Simulation summary

AlTe (C2/m) by HSE06 => theoretical least direct gap 1.90 eV, theoretical band gap with spin-orbit coupling 1.48 eV, theoretical least direct gap with spin-orbit coupling 1.84 eV
RbHSeO$_{4}$ (P2$_{1}$2$_{1}$2$_{1}$) by r2SCAN => electrons per atom (filled shells, Rb 4p) 6.0, band centre from the valence band top (filled shells, Rb 4p) -7.59 eV, electrons per atom (filled shells, H 1s) 0.4, band centre from the valence band top (filled shells, H 1s) -6.87 eV, electrons per atom (filled shells, Se 4p) 1.5, band centre from the valence band top (filled shells, Se 4p) -4.85 eV
Ta2BS (P63/mmc) by r2SCAN => mean Bader charge (Ta) 1.54 e, mean Bader charge (B) -1.78 e, mean Bader charge (S) -1.29 e
Ca$_{3}$Cr$_{3}$(PO$_{4}$)$_{4}$ (P$\bar{1}$) by r2SCAN+U => nearest neighbours (P–O) 1.51 Å, nearest neighbours (Cr–O) 1.99 Å, nearest neighbours (Ca–O) 2.30 Å